{"compound": "the gas-phase ligand exchange ZrF4 + Zn(C2H5)2 → Zr(C2H5)F3 + Zn(C2H5)F", "method": "collision-limit rate theory on PW6B95-D3(BJ)//ωB97X-D3(BJ)", "remark": "not checked against measurements; no saddle was found, and the real rate may be far lower", "log10 of an upper bound on the rate constant in cm³ molecule⁻¹ s⁻¹ (100 °C, high-pressure limit)": -22.3, "log10 of an upper bound on the rate constant in cm³ molecule⁻¹ s⁻¹ (200 °C, high-pressure limit)": -19.3, "log10 of an upper bound on the rate constant in cm³ molecule⁻¹ s⁻¹ (300 °C, high-pressure limit)": -17.4, "log10 of an upper bound on the rate constant in cm³ molecule⁻¹ s⁻¹ (400 °C, high-pressure limit)": -16.0}
{"compound": "monoclinic ZrO2", "space_group": "P21/c, No. 14", "system": "substitutional Ti on the Zr site (Ti_Zr), charge +2, spin 1, about C1 symmetry, nucleus: O with 1 Ti at 1.89 Å and 2 Zr at 2.21 to 2.41 Å, 2.54 Å from the atom with the most spin", "method": "HSE06", "remark": "a lower, rearranged state exists", "net p spin on the atom (in its PAW sphere) [electrons]": 0.251}
{"compound": "an isolated pair of neutral Al and Kr atoms", "system": "lowest electronic state found", "method": "scalar-relativistic r2SCAN", "highest occupied orbital energy (1.1 Å apart) [eV]": -2.38, "highest occupied orbital energy (1.2 Å apart) [eV]": -2.31, "highest occupied orbital energy (1.3 Å apart) [eV]": -2.31, "highest occupied orbital energy (1.4 Å apart) [eV]": -2.36, "highest occupied orbital energy (1.5 Å apart) [eV]": -2.43, "highest occupied orbital energy (1.6 Å apart) [eV]": -2.51}
{"compound": "CH3N(CH3)CH2CH(O)N(CH3)CH3/Co(0001)", "method": "rev-vdW-DF2", "net Bader charge on the adsorbate [e]": -0.54, "work function change on adsorption (one adsorbate per 0.85 nm²) [eV]": -1.59, "highest harmonic wavenumber of the adsorbate [cm-1]": 3034}
{"compound": "InGaZnO4 quenched into the amorphous state at 270 K ps⁻¹", "system": "O atom (bonded to 1 In and 3 Zn at 1.92 to 2.23 Å), no defects, quench #4", "method": "r2SCAN", "remark": "such values missed their lab check; a learned potential made the glass", "quadrupole coupling C_Q of ¹⁷O [MHz]": -2.19, "field-gradient asymmetry η": 0.06}
{"compound": "clean Ru(0001)", "system": "N atom (in C2H6N; bonded to 2 C, and to 2 Ru of the surface) of the adsorbed product of the step Ta(NMe2)5 → Ta(NMe2)4* + NMe2*, adsorbate coverage of 0.99 per nm²", "method": "r2SCAN on r2SCAN+rVV10 geometries", "remark": "the product may have lower forms", "Bader charge of N (ground state) [e]": -1.12, "Bader charge of N (with the core hole, counting its charge) [e]": -1.14, "adsorbate's gain of Bader electrons with the core hole (which overstates the charge transfer)": 0.72}
{"compound": "isolated neutral Mn–Re atom pair", "system": "lowest-lying state found, rV(r)/(Z_1Z_2) in atomic units", "method": "scalar-relativistic r2SCAN", "remark": "not checked against measurements; lacks spin-orbit coupling, which matters here", "screening function (1.6 Å apart)": 0.000155, "screening function (1.8 Å apart)": 4.09e-06, "screening function (2 Å apart)": -4.5e-05, "screening function (2.2 Å apart)": -8.46e-05}
{"compound": "an isolated pair of neutral H and P atoms", "system": "lowest electronic state found, head-on collision, by centre-of-mass energy", "method": "scalar-relativistic MP2", "remark": "not checked against measurements", "distance of closest approach (at 1 eV) [Å]": 0.999, "distance of closest approach (at 3 eV) [Å]": 0.936, "distance of closest approach (at 10 eV) [Å]": 0.804, "distance of closest approach (at 30 eV) [Å]": 0.629, "distance of closest approach (at 100 eV) [Å]": 0.4017, "distance of closest approach (at 300 eV) [Å]": 0.2281}
{"compound": "Ir", "space_group": "Fm-3m, No. 225", "system": "[210] tensile deformation with full transverse and shear relaxation", "method": "PBEsol", "remark": "the same calculation in r2SCAN missed its lab check; in r2SCAN an instability sets in before the peak", "ideal tensile strength (first peak of the true stress) [GPa]": 33.9}
{"compound": "amorphous 4:2:3 indium-gallium-zinc oxide", "system": "O atom (bonded to 2 In and 1 Zn; 3.27 Å from the defect) at interstitial H (charge +1; as a hydroxyl; nearest metals Zn at 2.4 Å, In at 2.4 Å, In at 2.7 Å, In at 2.8 Å and In at 3.0 Å)", "method": "LAK on r2SCAN geometries", "remark": "such values missed their lab check; a learned potential made the glass", "quadrupole coupling C_Q of ¹⁷O [MHz]": 4.42}
{"compound": "Si(110), with one H on each top Si atom", "system": "band of the bend of SiH bonded to three Si (24 modes per cell), 1.3 nm² cell", "method": "r2SCAN+rVV10", "remark": "not checked against measurements; this method's intensities are noisy on Si and Ge, and weak ones by twofold or more", "infrared intensity (per cell, field normal to the surface) [km/mol]": 9.6}
{"compound": "bilayer van der Waals heterostructure of CdBr2 on InSe in the antiparallel AbbA BaC configuration", "system": "registry given bottom first, anions in caps, strained to a shared lattice constant a", "method": "LDA", "remark": "not checked against measurements", "computed band gap [eV]": 1.60}
{"compound": "cubic zinc-blende Ga0.75Sc0.25N with 25% of the cations substituted by Al", "system": "σ = 0, single SQS configuration, Ga24Sc12Al12N48", "method": "LDA", "remark": "not checked against measurements", "energy relative to the wurtzite phase [meV per formula unit]": 54.7}
{"compound": "F in place of one Rh atom 4.0 Å below the Rh(110) surface", "method": "r2SCAN+rVV10 on rescaled rev-vdW-DF2 geometries", "remark": "the same calculation in rev-vdW-DF2 missed its lab check on pure metals", "substitution energy (F taken from gaseous HF minus ½ H2, Rh returned to solid Rh) [eV]": 3.48, "segregation energy (from the like site 5.2 Å deep, negative if this site is favored) [eV]": 0.04}
{"compound": "H2O adsorbed on the clean α-Al2O3(1-102) surface", "system": "adsorbed as the whole molecule, 0.82 per square nanometre", "method": "ωB97M-V//r2SCAN+rVV10", "adsorption energy (negative if bound) [eV]": -1.54}
{"compound": "TiO2 in its rutile form", "system": "(101) film at -1% biaxial strain, space group P21/c, the ideal rutile cell's axes, single domain at 0 K and fixed strain", "method": "PBEsol", "remark": "the same calculation in r2SCAN+rVV10 missed its lab check; functionals disagree over twofold along one direction; undoped rutile TiO2 comes out much too soft", "mean static permittivity": 423, "static permittivity normal to the film": 710, "static permittivity along a": 327, "static permittivity along b": 274, "static permittivity along c": 670}